[RPBE on r2SCAN geometries] Ru-site Ta in amorphous Ru70Ta30, mean over sites (remark: not checked against measurements; a learned potential made the glass; only 1 site gave a value; sites were chosen for an easy hop of the host's atom): impurity–vacancy binding energy with a neighboring V_Ru (positive values mean attraction) = 0.15 eV, barrier to jump into a neighbouring Ru vacancy = 0.40 eV
[PBEsol on r2SCAN geometries] Ru-site Hf in amorphous Ru70Ta30, mean over sites (remark: not checked against measurements; a learned potential made the glass; some hops differ from the host atom's; only 2 sites gave a value; sites were chosen for an easy hop of the host's atom): impurity–vacancy binding energy with a neighboring V_Ru (positive values mean attraction) = 0.81 eV